Simulation summary

hybrid DFT (HSE06) gives Pt9YMg2 (P4/mmm) an electronic density of states near the Fermi level (within about 0.4 eV) of 0.613 states/eV per atom.